Computed values

| compound | space group | system | theory | result |
|---|---|---|---|---|
| (0001)-oriented delta-Pd₂Al₃ surface | - | 10.4-Å-thick slab | SevenNet-0 (machine-learned potential) | specific surface energy 1.23 J/m2 |
| (100)-oriented TiSiO₄ surface | Cmmm, #65 | 12.6-Å-thick slab | WC | CBM depth below vacuum 6.27 eV |
| FeCoPt₆Ni₄ | I4/mmm, #139 | - | EAM (force field) | volume 12.7 Å³/atom |
| PtPdGeSi | Pmn2₁, #31 | - | DFT-PBEsol | ΔHf -0.60 eV atom⁻¹ |